Simulation summary

a-Si3N4 with 4.3 NH2/nm² and 4.3 NH/nm², benzotriazole adsorbed, 1.16 nm² of surface per supercell by r²SCAN+rVV10 (remark: one patch of a glass that a learned potential made; the slab has a lower form) => shortest distance from the molecule's H to the surface's N 1.96 Å, shortest distance from the molecule's N to the surface's H 2.17 Å, net Bader charge of the adsorbed molecule -0.03 e